r2SCAN+rVV10 gives initially bare diamond(100), with symmetric dimers (2×1), after adsorbing 7.9 HF per nm² (1.01 nm² cell) (remark: from a provisional projection; r2SCAN+rVV10's magnetism here may be an artefact) a mean ICOHP for H-C pairs where the added H binds to 1 C of -8.45 eV and an ICOBI_avg (H–C) for added H with 1 H–C bonds of 0.90.